Computed values

Crystal  Space group  Method  Remark  Result
monoclinic YH2S2Cl  P21/m  r2SCAN  -  maximum zone-centre phonon frequency ω_max of the modelled cell 2676 cm-1
monoclinic K4ZnNiSe4  C2/m  HSE06  -  maximum zone-centre phonon frequency ω_max of the modelled cell 267.8 cm-1
orthorhombic ZnCdSe2  Cmmm  AM05  -  maximum zone-centre phonon frequency ω_max of the modelled cell 218.8 cm-1; ΔE_mix vs. P42/mnm CdSe and P42/mnm ZnSe 9.161 meV atom⁻¹
tetragonal Ca2GaSbO6  I4/m  PBEsol  -  maximum zone-centre phonon frequency ω_max of the modelled cell 766.2 cm-1
triclinic Na2AgTlBr3Cl3  P1  r2SCAN  -  maximum zone-centre phonon frequency ω_max of the modelled cell 205.4 cm-1; ΔE_mix vs. R3 Na2AgTlCl6 and R3 Na2AgTlBr6 4.926 meV atom⁻¹
body-centered tetragonal indium metal  -  CHGNet 0.3.0 (machine-learned potential)  -  maximum zone-centre phonon frequency ω_max of the modelled cell 62.38 cm-1
SrCaCl4  P4/mmm  PBEsol  -  maximum zone-centre phonon frequency ω_max of the modelled cell 222.0 cm-1
orthorhombic CuAl  Pmma  EAM (force field)  doubtful: it relaxed to a cell whose proportions differ from the given one's by over 8%  maximum zone-centre phonon frequency ω_max of the modelled cell 291.2 cm-1
spinel zinc indate  -  r2SCAN+D4  -  maximum zone-centre phonon frequency ω_max of the modelled cell 602.7 cm-1
TaW2Nb  Immm  PET-OMat-S (machine-learned potential)  -  maximum zone-centre phonon frequency ω_max of the modelled cell 242.6 cm-1
monoclinic InGa2BP4  Cm  r2SCAN  -  maximum zone-centre phonon frequency ω_max of the modelled cell 679.1 cm-1
triclinic Al4Se3SCl4  P1  HSE06+D3  -  maximum zone-centre phonon frequency ω_max of the modelled cell 571.6 cm-1; ΔE_mix vs. C2/m AlSCl and C2/m AlSeCl 1.562 meV atom⁻¹
monoclinic Mg2CdSe3  Cc  r2SCAN  -  maximum zone-centre phonon frequency ω_max of the modelled cell 297.8 cm-1
La2Al2SeS3  Pm  HSE06  -  maximum zone-centre phonon frequency ω_max of the modelled cell 398.6 cm-1
orthorhombic CsRbSrCaAs2  Pmm2  r2SCAN  -  maximum zone-centre phonon frequency ω_max of the modelled cell 204.8 cm-1; ΔE_mix vs. P-4m2 Rb2SrCaAs2 and P-4m2 Cs2SrCaAs2 3.393 meV atom⁻¹
tetragonal Ga3PSb2  I-4m2  MACE-MPA-0 (machine-learned potential)  -  maximum zone-centre phonon frequency ω_max of the modelled cell 314.1 cm-1